At the OFR2 level, a neutral Y vacancy in MgYPd2 in P4/mmm (32-atom cell, from the pure elements) (remark: doubtful: it includes the strain energy of another functional's geometry) shows an E_f of 2.49 eV.
At the r²SCAN+rVV10 level, Au_Pt (next to 3 Pt and 9 Rh) in Rh7Pt5 in C2/m (10% Au) shows an electronic density of states near the Fermi level (within about 0.4 eV) of 1.507 states/eV per atom.
According to LDA, Tl_Ca[0] in CaTl3 in Pm-3m (32-atom cell, Ca-rich) (remark: doubtful: it includes the strain energy of another functional's geometry) has an E_f of 1.93 eV.
According to HSE06, Co8Mn3AlGa4 in Pm-3m (remark: doubtful: it includes the strain energy of another functional's geometry) has an E_f of -0.18 eV per atom.
According to HSE06, the (100) facet of Fe8Pt in I4/mmm (12.8 Å film) has a computed bandgap energy of 0.00 eV.
At the r2SCAN level, a neutral Te vacancy (next to 4 Zn) in Be2Zn2STe3 in P-4m2 (32-atom cell, from the pure elements) (remark: doubtful: the cells may differ in a second way, such as a distortion that only some of them made, so their differences needn't come from the stated change) shows an E_f of 3.07 eV.
At the r²SCAN+rVV10 level, an ultrathin sheet of FeCuO in P4/nmm (1 layer) (remark: not the ground state) shows an E_f of -0.60 eV per atom.
At the vdW-DF2 level, Cd2Zn4S3Se3 in Pm shows a computed widest gap in the density of states around EF of 0.917 eV and a computed electronic gap between occupied and empty levels of 0.917 eV.
At the r2SCAN level, La4Ni3PtSn2 in Cm shows a computed bandgap energy of 0.00 eV.
At the WC level, a neutral Hf vacancy (site 2 of 3) in Hf5ZrC2N4 in P-3m1 (36-atom cell) shows an electronic density of states near the Fermi level (within about 0.4 eV) of 0.226 states/eV per atom.
According to PBEsol, chalcopyrite CdSnAs2 in I-42d has a bulk elastic modulus of 56 GPa.
At the LDA level, Ag2CuAlSn in Fmm2 shows an electronic density of states near the Fermi level (within about 0.4 eV) of 0.382 states/eV per atom.